Calculated properties

## clean Co(0001), surface Co atom (bonded to 9 Co, and to C and 2 Co of the adsorbate; 0.1 Å above the adsorbate-free surface's top heavy atom) beside the adsorbed product of the step CCTBA → CO* + C11H10Co2O5* (CCTBA dissociates at its Co-C bond), coverage 1.19 per nm²
RPBE ΔSCF on r2SCAN+rVV10 geometries results
remark: its lab check passed, but had no case like this; its calibration, in a metal, may not carry over; the product may have lower forms; about the mean of a spin-split line
Co 2p3/2 core-level binding energy (CLBE, Fermi-level reference, aligned to one measured peak): 778.23 eV